Simulation summary

a free-standing (110) film of 8 cation layers cut from monoclinic (P21/c) Hf0.5Zr0.5O2, Hf and Zr in alternate planes, with 1 × (O added as a peroxide) on each face per 38 Å² cell | HSE06 on r2SCAN+rVV10 geometries (remark: this method missed its lab check; the k-mesh can miss a band edge) | depth of the bulk valence band maximum below the higher of the two surface vacuum levels 7.31 eV | E_vac − E_VBM(bulk) on the side with the lower vacuum level 7.23 eV
free-standing (011) slab of nonpolar orthorhombic (Pbcn) HfO2 with 3 cation layers, orientation given in the axes of a 4.9 × 5.7 × 5.2 Å cell, both faces clean | HSE06 on r2SCAN+rVV10 geometries (remark: this method missed its lab check; it may have no barrier to the lower form; only metastable; the k-mesh can miss a band edge) | depth of the bulk valence band maximum below the higher of the two surface vacuum levels 7.87 eV | E_vac − E_VBM(bulk) on the side with the lower vacuum level 7.72 eV